Simulation summary

Q: What does r²SCAN give for CaPd2Pt3 [P6/mmm]?
A: The nearest neighbours (Pt–Pt) is 2.66 Å, the nearest neighbours (Pd–Pt) is 2.69 Å and the nearest neighbours (Ca–Pd) is 3.07 Å.

Task: estimate the r2SCAN+U result for Rb3AgCu2F9 [P-1, triclinic].
Answer: nearest neighbours (Cu–F) 1.87 Å, nearest neighbours (Ag–F) 2.12 Å and nearest neighbours (Rb–F) 2.87 Å

Task: estimate the r²SCAN result for Ca3Ag2Au4 [C2/m, monoclinic].
Answer: nearest neighbours (Ag–Au) 2.71 Å and nearest neighbours (Ca–Au) 3.08 Å

Task: estimate the r²SCAN result for V2Mo6Al [C2/m, monoclinic].
Answer: nearest neighbours (Mo–Mo) 2.60 Å, nearest neighbours (V–Mo) 2.61 Å and nearest neighbours (Mo–Al) 2.70 Å

Task: estimate the r²SCAN result for Y4Fe2Ga5 [P2/m].
Answer: nearest neighbours (Fe–Fe) 2.14 Å, nearest neighbours (Fe–Ga) 2.40 Å, nearest neighbours (Ga–Ga) 2.51 Å, nearest neighbours (Y–Ga) 3.01 Å and nearest neighbours (Y–Fe) 3.04 Å

Task: estimate the r²SCAN result for CaZnIrO5 [C2/c, monoclinic].
Answer: nearest neighbours (Zn–O) 1.89 Å, nearest neighbours (Ir–O) 1.91 Å and nearest neighbours (Ca–O) 2.33 Å

Task: estimate the r2SCAN+rVV10 result for Tl3BiSb2Te6 [C2/m].
Answer: nearest neighbours (Sb–Te) 3.09 Å, nearest neighbours (Bi–Te) 3.14 Å and nearest neighbours (Tl–Te) 3.34 Å

Task: estimate the r2SCAN+U+rVV10 result for MnGa2I8 [C2/m, monoclinic].
Answer: nearest neighbours (Ga–I) 2.51 Å and nearest neighbours (Mn–I) 2.89 Å

Q: What does r2SCAN+U give for Rb4AgPu3O12 [I4/m]?
A: The nearest neighbours (Pu–O) is 1.85 Å, the nearest neighbours (Ag–O) is 2.43 Å and the nearest neighbours (Rb–O) is 3.05 Å.

Task: estimate the r²SCAN result for ErMnSi [Pnma, orthorhombic].
Answer: nearest neighbours (Mn–Si) 2.53 Å and nearest neighbours (Er–Si) 2.94 Å

Task: estimate the r2SCAN+rVV10 result for CsTbBeSe3 [Cmcm, orthorhombic].
Answer: nearest neighbours (Be–Se) 2.23 Å, nearest neighbours (Tb–Se) 2.81 Å and nearest neighbours (Cs–Se) 3.60 Å

Q: What does r2SCAN+rVV10 give for Rb2SbBr6 [Fm-3m]?
A: The nearest neighbours (Sb–Br) is 2.68 Å and the nearest neighbours (Rb–Br) is 3.75 Å.

Q: What does r²SCAN give for Ni12CuSb3 [P4/mmm, tetragonal]?
A: The nearest neighbours (Ni–Cu) is 2.46 Å, the nearest neighbours (Ni–Ni) is 2.46 Å and the nearest neighbours (Ni–Sb) is 2.56 Å.

Task: estimate the r²SCAN result for Ag2Sc2SnS6 [C2/m, monoclinic].
Answer: nearest neighbours (Ag–S) 2.55 Å, nearest neighbours (Sn–S) 2.55 Å and nearest neighbours (Sc–S) 2.60 Å

Task: estimate the r2SCAN+rVV10 result for C19H15BiO4S [P-1, triclinic].
Answer: nearest neighbours (H–C) 1.08 Å, nearest neighbours (C–O) 1.33 Å, nearest neighbours (C–C) 1.39 Å, nearest neighbours (O–S) 1.44 Å and nearest neighbours (Bi–O) 2.20 Å

Task: estimate the r2SCAN+rVV10 result for Mg(NH3)(H5BN)2 [P21/c, monoclinic].
Answer: nearest neighbours (N–H) 1.02 Å, nearest neighbours (H–B) 1.22 Å and nearest neighbours (H–Mg) 1.99 Å

Q: What does r²SCAN give for Mn2Ni9Sn [P4/mmm, tetragonal]?
A: The nearest neighbours (Ni–Ni) is 2.49 Å, the nearest neighbours (Mn–Ni) is 2.50 Å and the nearest neighbours (Ni–Sn) is 2.55 Å.

Q: What does r2SCAN+U give for Mg2Mn2Ta2O9 [P-3c1]?
A: The nearest neighbours (Ta–O) is 1.90 Å, the nearest neighbours (Mg–O) is 2.06 Å and the nearest neighbours (Mn–O) is 2.13 Å.

Q: What does r2SCAN+U give for Fr3CeF7 [Cm, monoclinic]?
A: The nearest neighbours (Ce–F) is 2.22 Å and the nearest neighbours (Fr–F) is 2.98 Å.

Q: What does r2SCAN+U give for Ag2Ni2F7 [Fd-3m, cubic]?
A: The nearest neighbours (Ni–F) is 1.99 Å and the nearest neighbours (Ag–F) is 2.23 Å.

Task: estimate the r²SCAN result for BaIr2P2 [P3221, trigonal].
Answer: nearest neighbours (Ir–P) 2.31 Å and nearest neighbours (Ba–P) 3.14 Å

Q: What does r²SCAN give for Ti6GaGe [P-6m2, hexagonal]?
A: The nearest neighbours (Ti–Ti) is 2.76 Å, the nearest neighbours (Ti–Ga) is 2.80 Å and the nearest neighbours (Ti–Ge) is 2.80 Å.

Q: What does r²SCAN give for HfTa3Nb [Cmcm]?
A: The nearest neighbours (Ta–Nb) is 2.84 Å, the nearest neighbours (Hf–Ta) is 2.91 Å and the nearest neighbours (Ta–Ta) is 2.91 Å.

Task: estimate the r²SCAN result for MnNiSi2 [P21, monoclinic].
Answer: nearest neighbours (Mn–Si) 2.32 Å and nearest neighbours (Ni–Si) 2.32 Å